Task: estimate the PET-MAD, on structures that it relaxed and DFT didn't result for WRu$_7$(0001) (space group P$\bar{6}$m2) (remark: on the Ru side of (0001), with the saddle 0.06 eV below the gas).
Answer: H$_2$ dissociation barrier starting from the gas-phase molecule, with energies and relaxed structures from a machine-learned interatomic potential 0.00 eV

Task: estimate the PET-MAD, on structures that it relaxed and DFT didn't result for MnCoB$_3$(1 3 1) (space group Cmcm) (remark: on (131), with the saddle 0.12 eV below the gas).
Answer: H$_2$ dissociation barrier starting from the gas-phase molecule, with energies and relaxed structures from a machine-learned interatomic potential 0.00 eV

Q: What does PET-MAD, on structures that it relaxed and DFT didn't give for Ni$_4$InSb(0 1 0) (space group Cmcm) (remark: on (010), nearest to Ni)?
A: The H$_2$ dissociation barrier starting from the gas-phase molecule, with energies and relaxed structures from a machine-learned interatomic potential is 0.37 eV and the MLIP transition-state energy for H$_2$ dissociation on MLIP-relaxed structures is 0.37 eV.

Task: estimate the PET-MAD, on structures that it relaxed and DFT didn't result for Mo$_5$As$_4$(1 1 0) (space group I4/m) (remark: on (110), with the saddle 0.05 eV below the gas).
Answer: H$_2$ dissociation barrier starting from the gas-phase molecule, with energies and relaxed structures from a machine-learned interatomic potential 0.00 eV